Calculated properties

Crystal	System	Functional	Remark	Result
surface-hydroxylated m-HfO2(-111) (2.3 OH_t and 2.3 OH_br per nm²)	surface O atom (bonded to H and Hf, and to Hf of the adsorbate; 0.1 Å above the adsorbate-free surface's top heavy atom) beside the adsorbed product of the step O-H* + HfCl4 → O-HfCl3* + HCl, at a coverage of 0.76/nm²	PBEsol ΔSCF on r2SCAN+rVV10 geometries	its lab check passed, but had no case like this; the product may have lower forms	O 1s binding energy (referenced to the vacuum level of the adsorbate-free surface, calibrated to one measured line) 537.22 eV; ΔE_B(O 1s) relative to the substrate line 1.87 eV
α-SiO2(0001) (quartz) with 9.7 geminal Si–OH groups per nm²	surface O atom (bonded to H and Si, and to Al of the adsorbate; donating an H bond to O; 0.1 Å above the adsorbate-free surface's top heavy atom) beside intact adsorbed AlCl3, at a coverage of 0.70/nm²	r2SCAN ΔSCF on r2SCAN+rVV10 geometries	its lab check passed, but had no case like this	O 1s binding energy (referenced to the vacuum level of the adsorbate-free surface, calibrated to one measured line) 539.53 eV; ΔE_B(O 1s) relative to the substrate line 1.52 eV; initial-state part of BE(O 1s) − BE(substrate O 1s) 1.35 eV; O 1s core-level shift from the substrate line (final-state part only) 0.17 eV
bare alpha-Al2O3 (0001)	O atom (in C2F3O2; bonded to C; accepting an H bond from O) of reacted CF3COOH (split into C2F3O2 (on Al) and H (on O)), at a coverage of 0.73/nm²	r2SCAN ΔSCF on r2SCAN+rVV10 geometries	its lab check passed, but had no case like this; other products may be lower; less sure, as electrons probably drifted into a level that the hole pulls down	O 1s binding energy (referenced to the vacuum level of the adsorbate-free surface, calibrated to one measured line) 537.40 eV; ΔE_B(O 1s) relative to the substrate line 2.06 eV; O 1s core-level shift from the substrate line (final-state part only) 0.63 eV